{"formula": "Ba4Ru3O10", "sg": "Cmce", "case": "(0 0 1) slab, terminated by a half layer of O over RuO2, from the bulk band edges", "xc": "HSE06", "electron affinity [eV]": 3.60}
{"formula": "antiperovskite Mn3SnN", "sg": "Pm-3m", "case": "(1 1 1) slab, terminated by a half layer of N over Mn3Sn", "xc": "r2SCAN", "surface energy σ [J m-2]": 1.13}
{"formula": "Y2Mn2B2C", "sg": "C2/m", "case": "(0 0 1) slab, terminated by Y over B", "xc": "r2SCAN", "surface energy σ [J m-2]": 1.45}
{"formula": "monoclinic HfO2", "sg": "P21/c", "case": "N on O's site next to Nb on Hf's site", "xc": "r2SCAN", "binding energy Eb (> 0 is attractive) for (N_O–Nb_Hf)^5+ from N_O^4+ + Nb_Hf^+ [eV]": -0.80, "binding energy Eb (> 0 is attractive) for (N_O–Nb_Hf)^3+ from N_O^2+ + Nb_Hf^+ [eV]": -0.39, "binding energy Eb (> 0 is attractive) for (N_O–Nb_Hf)^0 from N_O^- + Nb_Hf^+ [eV]": 0.70, "binding energy Eb (> 0 is attractive) for (N_O–Nb_Hf)^- from N_O^- + Nb_Hf^0 [eV]": 0.16, "binding energy Eb (> 0 is attractive) for (N_O–Nb_Hf)^2- from N_O^- + Nb_Hf^- [eV]": -0.21}
{"formula": "α-Y2TiO5", "case": "(0 0 1) slab, terminated by YO over O, from the bulk band edges", "xc": "HSE06", "E_vac − E_VBM [eV]": 6.45}
{"formula": "CuPtPSe2", "sg": "Cmc21", "case": "(100) surface, ending in CuPtPSe2 over CuPtPSe2", "xc": "r2SCAN", "outward displacement of the outermost Pt atoms relative to the slab centre [Å]": -0.35, "outward displacement of the outermost P atoms relative to the slab centre [Å]": -0.17, "outward displacement of the outermost Cu atoms relative to the slab centre [Å]": -0.37}
{"formula": "Ga2Ge2O7", "sg": "P21/c", "case": "(001) surface, ending in half a plane of O over O, from the bulk band edges", "xc": "r2SCAN", "E_vac − E_VBM [eV]": 9.02}
{"formula": "hexagonal BN", "case": "H interstitial paired with N on the B site", "xc": "HSE06", "remark": "shallow levels aren't counted", "highest stable charge state [e]": 1}
{"formula": "CoAsS", "sg": "Pmn21", "case": "H interstitial, optimal growth conditions for forming the defect", "xc": "r2SCAN with HSE06 band edges", "defect formation energy ΔHD,q (q = +1, EF = EV) [eV]": 1.60, "defect formation energy ΔHD,q (q = 0, EF = EV) [eV]": 2.40}
{"formula": "TiSn(PO4)2", "sg": "P21/m", "xc": "r2SCAN+rVV10", "E above hull [meV per atom]": 68, "cohesion energy [eV per atom]": 5.66, "calculated density [g/cm^3]": 3.77, "formation enthalpy with spin-orbit coupling [eV per atom]": -2.468}
{"formula": "Heusler Pd2TiSn", "sg": "Fm-3m", "case": "(1 1 0) slab, terminated by Pd2TiSn over Pd2TiSn", "xc": "r2SCAN", "work function [eV]": 4.42}
{"formula": "C4H20MnN4Te2", "sg": "C2/c", "case": "neutral C vacancy, 8f (0.18, 0.21, 0.15), under carbon-rich growth conditions", "xc": "r2SCAN+rVV10", "defect formation energy [eV]": 0.19}
{"formula": "Mg2Al2Se5", "sg": "P-3m1", "case": "Mg vacancy, optimal growth conditions for forming the defect", "xc": "r2SCAN+rVV10 with HSE06 band edges", "formation energy (EF = Eg/2) [eV]": 1.16}
{"formula": "SrMnBi2", "sg": "I4/mmm", "case": "dilute limit of Sn doping", "xc": "r2SCAN+rVV10", "remark": "it replaces Bi", "E_sol at the solubility limit [eV]": 0.26, "misfit volume ΔV [Å³ per solute atom]": -3.0, "solute magnetic moment [μ_B]": 0.1}
{"formula": "ordered CuAlSe1.5S0.5", "sg": "C2", "case": "(0 0 1) slab, terminated by Cu over Se, from the bulk band edges", "xc": "r2SCAN", "electron affinity [eV]": 3.52}
{"formula": "kyanite-type Al2GeO5", "sg": "P-1", "case": "(0 0 1) slab, terminated by 2 O over Al", "xc": "r2SCAN", "outward displacement of the outermost O atoms relative to the slab centre [Å]": 0.02}
{"formula": "zinc-blende InP", "sg": "F-43m", "case": "N on P's site next to a vacancy of P", "xc": "HSE06", "metastable (2+/3+) defect level above the top of the valence band [eV]": 0.49, "metastable (2+/3+) defect level below the bottom of the conduction band [eV]": 0.86, "metastable (+/2+) defect level above the top of the valence band [eV]": 0.12, "metastable (+/2+) defect level below the bottom of the conduction band [eV]": 1.23, "metastable (0/+) defect level above the top of the valence band [eV]": 1.08, "metastable (0/+) defect level below the bottom of the conduction band [eV]": 0.27}
{"formula": "Nb2IrTe6", "sg": "C2/m", "xc": "r2SCAN+rVV10", "electronic density of states N(EF) with SO coupling [per eV per atom]": 0.48}
{"formula": "CoNbO4", "sg": "C2/m", "case": "N-on-O substitution, on the 4i (0.26, 0, 0.64) site", "xc": "r2SCAN with HSE06 band edges", "photoluminescence linewidth at room temperature for recombination of a valence-band hole with the defect in charge state -1 [eV]": 0.42}
{"formula": "orthorhombic TiPd martensite", "case": "(0 0 1) slab, terminated by Ti over Pd", "xc": "r2SCAN", "outward displacement of the outermost Ti atoms relative to the slab centre [Å]": -0.14}
{"formula": "SrBr2", "sg": "Pnma", "case": "(1 0 1) slab, terminated by a half layer of Br over Sr, from the bulk band edges", "xc": "r2SCAN+rVV10", "electron affinity [eV]": 2.70}
{"formula": "PbAc2Br8", "sg": "C2/m", "xc": "HSE06", "computed bandgap in the monolayer limit [eV]": 4.18}
{"formula": "Cu2GeTe3", "sg": "Imm2", "xc": "r2SCAN+rVV10", "ΔEf [eV per atom]": -0.10, "measured": "Cu2GeTe3 (phase not stated): formation enthalpy = -92 kJ/mol (298 K, EMF)"}
{"formula": "ordered BeGeAs1.5P0.5", "sg": "C2", "case": "Ni-on-Ge substitution, optimal growth conditions for forming the defect", "xc": "r2SCAN with HSE06 band edges", "formation energy (EF = Eg/2) [eV]": 1.53}